DFT results

Calculations on FeNbO$_3$F [P2$_1$/m, monoclinic] with r2SCAN+U yield a root-mean-square displacement of Fe along one axis at 0 K of 0.047 Å, a root-mean-square displacement of Nb along one axis at 0 K of 0.032 Å, a root-mean-square displacement of O along one axis at 0 K of 0.059 Å and a root-mean-square displacement of F along one axis at 0 K of 0.063 Å.

With r2SCAN meta-GGA, we obtain for silica [P2$_1$/c, monoclinic] a root-mean-square displacement of Si along one axis at 0 K of 0.044 Å and a root-mean-square displacement of O along one axis at 0 K of 0.064 Å.

Calculations on MgCd$_2$Se$_3$ [Imm2, orthorhombic] with r2SCAN+rVV10 yield a root-mean-square displacement of Mg along one axis at 0 K of 0.061 Å, a root-mean-square displacement of Cd along one axis at 0 K of 0.048 Å and a root-mean-square displacement of Se along one axis at 0 K of 0.047 Å.

Calculations on sodium aluminum tungstate [C2/c, monoclinic] with r2SCAN meta-GGA yield a root-mean-square displacement of Na along one axis at 0 K of 0.072 Å, a root-mean-square displacement of Al along one axis at 0 K of 0.045 Å, a root-mean-square displacement of W along one axis at 0 K of 0.031 Å and a root-mean-square displacement of O along one axis at 0 K of 0.062 Å.

With r2SCAN+U, we obtain for CoRuF6 [R-3] a root-mean-square displacement of Co along one axis at 0 K of 0.043 Å, a root-mean-square displacement of Ru along one axis at 0 K of 0.034 Å and a root-mean-square displacement of F along one axis at 0 K of 0.064 Å.

With r2SCAN+rVV10, we obtain for Bi2Se3 [P21/m] a root-mean-square displacement of Bi along one axis at 0 K of 0.038 Å and a root-mean-square displacement of Se along one axis at 0 K of 0.046 Å.

Calculations on platinum(IV) sulfate [C2/m, monoclinic] with r2SCAN+rVV10 yield a root-mean-square displacement of Pt along one axis at 0 K of 0.032 Å, a root-mean-square displacement of S along one axis at 0 K of 0.044 Å and a root-mean-square displacement of O along one axis at 0 K of 0.061 Å.

With r2SCAN+rVV10, we obtain for HgZn$_2$Se$_3$ [Cc, monoclinic] a root-mean-square displacement of Hg along one axis at 0 K of 0.046 Å, a root-mean-square displacement of Zn along one axis at 0 K of 0.050 Å and a root-mean-square displacement of Se along one axis at 0 K of 0.043 Å.

Calculations on CuAuIn$_2$S$_4$ [Fmm2, orthorhombic] with r2SCAN meta-GGA yield a root-mean-square displacement of Cu along one axis at 0 K of 0.056 Å, a root-mean-square displacement of Au along one axis at 0 K of 0.042 Å, a root-mean-square displacement of In along one axis at 0 K of 0.043 Å and a root-mean-square displacement of S along one axis at 0 K of 0.053 Å.

With r2SCAN meta-GGA, we obtain for CuAu$_2$PS$_4$ [P1, triclinic] a root-mean-square displacement of Cu along one axis at 0 K of 0.057 Å, a root-mean-square displacement of Au along one axis at 0 K of 0.041 Å, a root-mean-square displacement of P along one axis at 0 K of 0.047 Å and a root-mean-square displacement of S along one axis at 0 K of 0.053 Å.

Calculations on Cu$_2$AuInS$_4$ [I$\bar{4}$2m, tetragonal] with r2SCAN meta-GGA yield a root-mean-square displacement of Cu along one axis at 0 K of 0.051 Å, a root-mean-square displacement of Au along one axis at 0 K of 0.050 Å, a root-mean-square displacement of In along one axis at 0 K of 0.043 Å and a root-mean-square displacement of S along one axis at 0 K of 0.052 Å.

Calculations on SrAg2TiS4 [I222] with r2SCAN meta-GGA yield a root-mean-square displacement of Ag along one axis at 0 K of 0.055 Å, a root-mean-square displacement of Sr along one axis at 0 K of 0.052 Å, a root-mean-square displacement of Ti along one axis at 0 K of 0.048 Å and a root-mean-square displacement of S along one axis at 0 K of 0.059 Å.

With r2SCAN meta-GGA, we obtain for Na$_3$Y(CO$_3$)$_3$ [Ama2, orthorhombic] a root-mean-square displacement of Na along one axis at 0 K of 0.066 Å, a root-mean-square displacement of Y along one axis at 0 K of 0.036 Å, a root-mean-square displacement of C along one axis at 0 K of 0.053 Å and a root-mean-square displacement of O along one axis at 0 K of 0.065 Å.

Calculations on AgCu$_2$MnS$_4$ [I$\bar{4}$2m, tetragonal] with r2SCAN meta-GGA yield a root-mean-square displacement of Ag along one axis at 0 K of 0.054 Å, a root-mean-square displacement of Cu along one axis at 0 K of 0.054 Å, a root-mean-square displacement of Mn along one axis at 0 K of 0.049 Å and a root-mean-square displacement of S along one axis at 0 K of 0.056 Å.

Calculations on Cs3VO(CO3)(O2)2 [Cm] with r2SCAN meta-GGA yield a root-mean-square displacement of Cs along one axis at 0 K of 0.050 Å, a root-mean-square displacement of V along one axis at 0 K of 0.046 Å, a root-mean-square displacement of C along one axis at 0 K of 0.059 Å and a root-mean-square displacement of O along one axis at 0 K of 0.071 Å.

Calculations on Bi$_2$MnTiO$_6$ [R3, rhombohedral] with r2SCAN+U yield a root-mean-square displacement of Bi along one axis at 0 K of 0.033 Å, a root-mean-square displacement of Mn along one axis at 0 K of 0.044 Å, a root-mean-square displacement of Ti along one axis at 0 K of 0.040 Å and a root-mean-square displacement of O along one axis at 0 K of 0.060 Å.

With r2SCAN meta-GGA, we obtain for GdWO$_4$Cl [C2/m, monoclinic] a root-mean-square displacement of Gd along one axis at 0 K of 0.033 Å, a root-mean-square displacement of W along one axis at 0 K of 0.031 Å, a root-mean-square displacement of O along one axis at 0 K of 0.065 Å and a root-mean-square displacement of Cl along one axis at 0 K of 0.063 Å.